Calculated properties

## K4NiFe2O6 (C2/m)
PBE+U results
magnetic moment: 0.00 μB/atom

## CdCuO2 (P3m1), +1.6% uniaxial deformation along [0001]
PBEsol results
remark: doubtful
magnetic moment: 0.16 μB/atom